{"formula": "Sr4GeS5", "sg": "I4", "case": "at 4 GPa", "xc": "PET-OMat-S (machine-learned potential)", "lowest zone-center optical phonon frequency (negative if imaginary) [1/cm]": 61.56}
{"formula": "monoclinic Ba2ZnO2BrCl", "sg": "Cm", "xc": "GGA-PBEsol", "arithmetic mean of the Voigt and Reuss shear moduli [GPa]": 17.75, "VRH-averaged elastic modulus E [GPa]": 46.29, "maximum phonon frequency at Γ (simulation cell) [1/cm]": 691.3, "energy relative to the composition-weighted average of Ba2ZnO2Cl2 and Ba2ZnO2Br2 in their C2/m forms [meV atom⁻¹]": 3.860, "polycrystalline Poisson's ratio ν (Hill average)": 0.304, "polycrystalline longitudinal elastic wave velocity v_l [km/s]": 3.564}
{"formula": "tetragonal CaZn2Ag2", "sg": "I4/mmm", "xc": "r²SCAN", "formation energy per atom [eV/atom]": -0.20}
{"formula": "hexagonal Ti4AuC2Sb", "sg": "P-6m2", "xc": "GGA-PBEsol", "remark": "without LO-TO splitting", "top zone-centre optical mode [1/cm]": 618}
{"formula": "trigonal SnMoS3Te", "sg": "P3m1", "xc": "rVV10", "remark": "without LO-TO splitting", "top zone-centre optical mode [1/cm]": 405}
{"formula": "monoclinic PdAuZn10", "sg": "C2/m", "xc": "r²SCAN", "remark": "without LO-TO splitting", "top zone-centre optical mode [1/cm]": 207}
{"formula": "orthorhombic RuPtO4", "sg": "Cmmm", "case": "+1.2% biaxial strain in the (001) plane", "xc": "HSE", "remark": "doubtful: the run may have ended in a false, metastable or unconverged electronic or spin state", "theoretical bandgap [eV]": 0.00}
{"formula": "trigonal Hf2TiS6", "sg": "P-3m1", "xc": "rVV10", "volume [A^3/atom]": 21.7}
{"formula": "tetragonal GeS2", "sg": "P42/mnm", "xc": "GGA-PBEsol", "maximum phonon frequency at Γ (simulation cell) [1/cm]": 374.9}
{"formula": "SrRuIrSe6", "sg": "P312", "xc": "HSE", "electronic DOS in a window of about ±0.2 eV centered on the Fermi energy [states/eV per atom]": 0.219, "arithmetic mean of the Voigt and Reuss shear moduli [GPa]": 42.03, "VRH-averaged elastic modulus E [GPa]": 108.4, "second-order elastic constant C11 [GPa]": 149.4, "second-order elastic constant C12 [GPa]": 77.31, "second-order elastic constant C13 [GPa]": 52.06}
{"formula": "Pd3In", "sg": "Pm-3m", "xc": "optB88-vdW", "volume [A^3/atom]": 16.6}
{"formula": "tetragonal CaAg3Ga", "sg": "I4mm", "case": "on the lattice of BaAg3Ga", "xc": "PBEsol+U", "electronic DOS in a window of about ±0.2 eV centered on the Fermi energy [states/eV per atom]": 0.451}